{"formula": "Co₃Sc₂Si₅", "sg": "P4/mnc", "xc": "r2SCAN", "E_f [eV per atom]": -0.7}
{"formula": "Na3SbO3", "sg": "I-43m", "xc": "r2SCAN", "E_f [eV per atom]": -1.7}